Computed values

compound; symmetry; theory; net magnetic moment μ [μ_B/atom]
Gd5Ru19P12; P-62m, #189; r²SCAN; 0.2
KCuVCl5; C2/c, #15; r2SCAN+U; 0.2
AgRuF6; R-3, #148; r²SCAN; 0.0
Fe3Ga2; R-3m, #166; r²SCAN; 1.3
Ti6IrPt5; C2/m, #12; r²SCAN; 0.0
Pu3Au4Al2; C2/m, #12; r²SCAN; 0.0
NbVRh2; P4/mmm, #123; r²SCAN; 0.0
LaMnCuGe2; I-4m2, #119; r²SCAN; 0.8